Q: What does HSE06 give for ZnMnGe2O6 (space group R3, rhombohedral)?
A: The theoretical bandgap is 3.13 eV.